DFT results

Calculations on BaCaMg4P4 (P-3m1) with r2SCAN yield a density of 2.84 g/cm³, an energy above competing phases of 5 meV/atom and a cohesive energy of 3.58 eV/atom.
Experimentally, Na2ZrO3 (C2/c) has a density of 4 g/cm³. With r2SCAN, we obtain for Na2ZrO3 (C2/m) a density of 4.13 g/cm³, an energy above competing phases of -162 meV/atom and a cohesive energy of 5.54 eV/atom.
With r2SCAN, we obtain for VWNi4 (Pmmm) a density of 11.16 g/cm³, a cohesive energy of 5.33 eV/atom and a states at Fermi level of 0.659 per eV per atom.
With r2SCAN, we obtain for LuY2Fe3Al3 (R-3m) a density of 6.12 g/cm³, an energy above competing phases of 45 meV/atom, a cohesive energy of 4.44 eV/atom and a states at Fermi level of 0.54 per eV per atom.
Calculations on NbVF6 (Fm-3m) with r2SCAN yield a density of 3.30 g/cm³, an energy above competing phases of 10 meV/atom and a cohesive energy of 5.24 eV/atom.
With r2SCAN, we obtain for KLiBe2H6 (I4/mmm) a density of 1.05 g/cm³ and a cohesive energy of 2.66 eV/atom.
With PBE, we obtain for CsCr2F6 (Fd-3m) a density of 3.90 g/cm³, an energy above competing phases of 4 meV/atom, a cohesive energy of 4.40 eV/atom and a states at Fermi level of 0.35 per eV per atom.
With r2SCAN, we obtain for AuGaTe2 (Ibam) a density of 7.10 g/cm³, an energy above competing phases of -15 meV/atom and a cohesive energy of 3.00 eV/atom.
With PBE, we obtain for Hg2ZnSe2Cl2 (I212121) a density of 5.67 g/cm³ and a cohesive energy of 1.99 eV/atom.
With r2SCAN+U, we obtain for Ca2CoWO6 (P2_1/c) a density of 5.97 g/cm³ and an energy above competing phases of -15 meV/atom.
With PBEsol, we obtain for CrBe4Al (P6_3mc) a density of 3.39 g/cm³ and a states at Fermi level of 0.37 per eV per atom.
With r2SCAN, we obtain for NaSrIn8 (P4/mmm) a density of 5.91 g/cm³, an energy above competing phases of -2 meV/atom, a cohesive energy of 2.49 eV/atom and a states at Fermi level of 0.28 per eV per atom.
Calculations on LiCaP (P6_3/mmc) with r2SCAN yield a density of 2.24 g/cm³, an energy above competing phases of 25 meV/atom and a cohesive energy of 3.52 eV/atom.
Measurements on CdTe (F-43m) find a density of 5.86 g/cm³ (300 K). Calculations on CdTe with r2SCAN+D3 yield a density of 5.75 g/cm³.
Calculations on CoPd2 (Immm) with PBE yield a density of 10.70 g/cm³, an energy above competing phases of 30 meV/atom, a cohesive energy of 4.12 eV/atom and a states at Fermi level of 0.92 per eV per atom.
With r2SCAN, we obtain for HfTa2O6F2 (Cmm2) a density of 8.10 g/cm³, an energy above competing phases of 32 meV/atom and a cohesive energy of 7.12 eV/atom.
Calculations on LaRh2Be2 (I4/mmm) with r2SCAN yield a density of 7.60 g/cm³, a cohesive energy of 5.02 eV/atom and a states at Fermi level of 0.36 per eV per atom.
With r2SCAN, we obtain for Ti2PbBi (P-6m2) a density of 9.03 g/cm³, a cohesive energy of 3.77 eV/atom and a states at Fermi level of 0.755 per eV per atom.
Calculations on Ti2Ni2InSb (P-4m2) with PBE yield a density of 7.09 g/cm³, an energy above competing phases of -50 meV/atom and a cohesive energy of 4.65 eV/atom.
Calculations on Cs2LiVO4 (F-43m) with PBE yield a density of 4.24 g/cm³ and a cohesive energy of 4.82 eV/atom.
Calculations on CsBiHg2Br6 (Pc) with r2SCAN+rVV10 yield a density of 5.93 g/cm³, an energy above competing phases of 17 meV/atom and a cohesive energy of 2.32 eV/atom.
Calculations on Ca3CuO2F4 (P4/mmm) with r2SCAN yield a density of 3.82 g/cm³, an energy above competing phases of 8 meV/atom and a cohesive energy of 5.28 eV/atom.
With PBE, we obtain for MnAlSi (P4/mmm) a density of 4.98 g/cm³, a cohesive energy of 4.29 eV/atom and a states at Fermi level of 0.23 per eV per atom.
With r2SCAN, we obtain for K2LiFeH6 (Fm-3m) a density of 2.13 g/cm³, a cohesive energy of 2.39 eV/atom and a states at Fermi level of 0.48 per eV per atom.